crystal; case; method; remark; E_a (from the adsorbed state) [eV]; transition-state energy relative to the separated reactants [eV]; backward activation energy from the adsorbed product complex [eV]; overall ΔE‡ including the desorption step (greatest rise from any state to any that follows it) [eV]
hydroxylated α-cristobalite SiO2(101) (single silanols, 4.9 OH/nm²); "reaction O-SiH2I* + OH → O-SiHI* + H2O (hydrogen abstraction by a radical; following O-H* + SiH2I2 → O-SiH2I* + HI; the grafted Si is bonded to one O of the surface), 1.63 nm² cell"; HSE06-D3(BJ)//r2SCAN+rVV10 with a ωB97M-V cluster correction; "not checked against measurements; a lower path may exist; depends by tenths of an eV on whether the radical is hydrogen-bonded; depends on whether the radical takes a hydrogen bond; the saddle may be that of another motion"; 0.18; -0.15; 1.58; 0.50